MnPtNi₂ (#25), +2% biaxial strain in the (001) plane, other dimensions held / SevenNet-0 (machine-learned potential) (remark: doubtful: this method may have relaxed the cell to another structure than the given one) / energy relative to the unstrained structure: 9.595 meV per atom / average in-plane stress (tensile positive): 6.365 GPa